First-principles data

We ran DFT-r2SCAN on an H atom (neighbours Zn at 1.62 Å (which has 3 O), Ga at 1.83 Å (5 O); nearest O at 2.48 and 2.58 Å) at interstitial H (charge -1; as H on metal; nearest metals Zn at 1.6 Å, Ga at 1.8 Å, Ga at 2.7 Å, In at 3.1 Å and Ga at 3.3 Å) in amorphous InGaZnO4 (remark: such values missed their lab check, which had only other elements; a learned potential made the glass; usually not the lowest form at this charge) and found that its nuclear quadrupole coupling constant C_Q of ²H is 0.066 MHz and its quadrupole asymmetry parameter η is 0.26.